Simulation summary

With r2SCAN, we obtain for Sn₃Pd₄Mg₂ (C2/m, No. 12) a real relative permittivity (n² − k²) at 633 nm of -4.9 and an absorptive part ε_2 of the complex permittivity for 633 nm light of 15.
Calculations on Zn₂PtMn (I4/mmm, No. 139) with r2SCAN yield a real relative permittivity (n² − k²) at 633 nm of 5.3 and an absorptive part ε_2 of the complex permittivity for 633 nm light of 27.
Calculations on ZnPdIr₈B₆ (Pmmm, No. 47) with r2SCAN yield a real relative permittivity (n² − k²) at 633 nm of 2.1 and an absorptive part ε_2 of the complex permittivity for 633 nm light of 16.
Calculations on Rh4CuGa5 (P4/mmm) with r2SCAN yield a real relative permittivity (n² − k²) at 633 nm of -1.3 and an absorptive part ε_2 of the complex permittivity for 633 nm light of 18.
Calculations on SnAu₆Mg₂ (C2/m, No. 12) with r2SCAN yield a real relative permittivity (n² − k²) at 633 nm of -15 and an absorptive part ε_2 of the complex permittivity for 633 nm light of 17.
Calculations on SnGaPd₆Ba₂ (C2/m, No. 12) with r2SCAN yield a real relative permittivity (n² − k²) at 633 nm of 3.2 and an absorptive part ε_2 of the complex permittivity for 633 nm light of 18.
Calculations on GaHf₄MgC₂ (P6̄m2, No. 187) with r2SCAN yield a real relative permittivity (n² − k²) at 633 nm of -0.77 and an absorptive part ε_2 of the complex permittivity for 633 nm light of 13.
Calculations on NiMgP (Pnma, No. 62) with r2SCAN yield a real relative permittivity (n² − k²) at 633 nm of 6.8 and an absorptive part ε_2 of the complex permittivity for 633 nm light of 6.1.
With r2SCAN, we obtain for Pd2InSn (Pmmn) a real relative permittivity (n² − k²) at 633 nm of -9.0 and an absorptive part ε_2 of the complex permittivity for 633 nm light of 6.1.
With r2SCAN, we obtain for Ga₅Rh₆Y (Cmmm, No. 65) a real relative permittivity (n² − k²) at 633 nm of 5.6 and an absorptive part ε_2 of the complex permittivity for 633 nm light of 17.
Calculations on Sn₃Ga₄InBa₂ (P4̄m2, No. 115) with r2SCAN yield a real relative permittivity (n² − k²) at 633 nm of 6.9 and an absorptive part ε_2 of the complex permittivity for 633 nm light of 27.
With r2SCAN, we obtain for InPd₇Te₂ (I4/mmm, No. 139) a real relative permittivity (n² − k²) at 633 nm of -11 and an absorptive part ε_2 of the complex permittivity for 633 nm light of 18.
With r2SCAN, we obtain for AlMgCa (Amm2, No. 38) a real relative permittivity (n² − k²) at 633 nm of -13 and an absorptive part ε_2 of the complex permittivity for 633 nm light of 13.
Calculations on AlCu₄La₂Si₃ (P4̄m2, No. 115) with r2SCAN yield a real relative permittivity (n² − k²) at 633 nm of 3.0 and an absorptive part ε_2 of the complex permittivity for 633 nm light of 16.
With r2SCAN, we obtain for Au₃NiY₄ (Pmm2, No. 25) a real relative permittivity (n² − k²) at 633 nm of -5.9 and an absorptive part ε_2 of the complex permittivity for 633 nm light of 15.
With r2SCAN+rVV10, we obtain for Bi₃Sr₂ (Immm, No. 71) a real relative permittivity (n² − k²) at 633 nm of 3.4 and an absorptive part ε_2 of the complex permittivity for 633 nm light of 15.